Computed values

crystal & space group & system & functional & result \\
\hline
LiZr3NiPt2AlSn2 & Imm2 & - & GGA-PBEsol & net spin moment 0.00 μB/atom \\
KNbTeO$_6$ & Ima2 & - & HSE & net spin moment 0.00 μB/atom \\
trimagnesium phosphate & P2$_1$/c & - & HSEsol & net spin moment 0.00 μB/atom \\
Mg$_{38}$GeO$_{40}$ & P2/m & elements: metals & HSE & lowest antisite pair formation energy 0.31 eV \\